DFT results

tetragonal ErAlP₂O₈ (space group I4̄m2, No. 119); PBEsol; cell volume per atom: 10.5 Å3/atom
In$_{5}$N$_{4}$Sb (space group R3m, No. 160); PBEsol; cell volume per atom: 18.4 Å3/atom